* amorphous InGaZnO$_4$ with a low mass density of 4.75 g cm⁻³, O atom (bonded to 1 Ga and 2 Zn; 3.61 Å from the defect) at interstitial H (charge -1; as a hydroxyl; nearest metals Zn at 2.5 Å, In at 2.6 Å, Zn at 2.6 Å, In at 3.0 Å and Zn at 3.0 Å): r²SCAN (remark: not checked against measurements; a learned potential made the glass; it may ionize in a larger cell; metals trap two of the electrons, and in HSE06 such forms are almost never as stable as charge +1; without the cell's charged background, about 0.2 eV higher per unit of positive charge; with the core hole its sign may differ) O 1s BE shift (initial state only) vs. mean O BE of the defect-free film 0.04 eV, ΔE$_B$(O 1s, initial state) with respect to the same site in the defect-free cell 0.17 eV
* amorphous In-Zn oxide (In:Zn = 1:1), O atom (of a hydroxyl; neighbours Zn at 1.99 Å (which has 4 O), In at 2.19 Å (4 O), In at 2.35 Å (6 O); H at 1.010 Å; 1.01 Å from the defect) at an O vacancy holding two H (charge +2; as one H on metal and a hydroxyl; the missing O was bonded to 2 In and 1 Zn; nearest metals Zn at 1.9 Å, In at 2.0 Å, In at 2.3 Å, In at 3.2 Å and In at 3.4 Å): r²SCAN (remark: not checked against measurements; a learned potential made the glass; without the cell's charged background, about 0.2 eV higher per unit of positive charge; with the core hole its sign may differ) O 1s BE shift (initial state only) vs. mean O BE of the defect-free film 0.83 eV, ΔE$_B$(O 1s, initial state) with respect to the same site in the defect-free cell 1.19 eV
* amorphous indium gallium zinc oxide with an atomic ratio of In:Ga:Zn = 3:1:2, O atom (bonded to 3 In and 1 Ga; 3.32 Å from the defect) at interstitial H (charge +1; as a hydroxyl; nearest metals In at 2.6 Å, In at 2.6 Å, In at 2.7 Å, Ga at 2.8 Å and Ga at 2.9 Å): r²SCAN (remark: not checked against measurements; a learned potential made the glass; without the cell's charged background, about 0.2 eV higher per unit of positive charge; with the core hole its sign may differ) O 1s BE shift (initial state only) vs. mean O BE of the defect-free film 0.36 eV, ΔE$_B$(O 1s, initial state) with respect to the same site in the defect-free cell -0.15 eV
* amorphous indium gallium zinc oxide with an atomic ratio of In:Ga:Zn = 1:3:6, O atom (bonded to 1 In and 2 Zn; to 1 In and 3 Zn without the defect; 3.58 Å from the defect) at an O vacancy (charge 0; the missing O was bonded to 1 Ga and 3 Zn; nearest metals Zn at 1.5 Å, Zn at 1.6 Å, Zn at 1.9 Å, Ga at 2.6 Å and Zn at 3.1 Å): r²SCAN (remark: not checked against measurements; a learned potential made the glass; includes a lasting rearrangement of the glass; with the core hole its sign may differ) O 1s BE shift (initial state only) vs. mean O BE of the defect-free film -0.83 eV, ΔE$_B$(O 1s, initial state) with respect to the same site in the defect-free cell -0.44 eV
* amorphous indium zinc oxide with an atomic In:Zn ratio of 1:3, O atom (bonded to 1 In and 3 Zn; 3.47 Å from the defect) at an O vacancy (charge 0; the missing O was bonded to 1 In and 3 Zn; nearest metals Zn at 1.7 Å, In at 1.9 Å, Zn at 2.1 Å, Zn at 2.4 Å and Zn at 3.2 Å): r²SCAN (remark: not checked against measurements; a learned potential made the glass; it may ionize in a larger cell; with the core hole its sign may differ) O 1s BE shift (initial state only) vs. mean O BE of the defect-free film -0.41 eV, ΔE$_B$(O 1s, initial state) with respect to the same site in the defect-free cell 0.02 eV